crystal  system  functional  Bader charge of the Al atom [e]  outward displacement Δz of the aluminum atom [Å]  length of the shortest bond between Al and a surface atom [Å]  remaining back-bond count of the Al atom to the surface
α-AlF3(01-12) at its sixfold site  top Al atom (originally bonded to 6 F) carrying 1 H (the surface has 1 F fewer), 1.92 nm² cell  r2SCAN+rVV10  2.58  0.07  1.85  5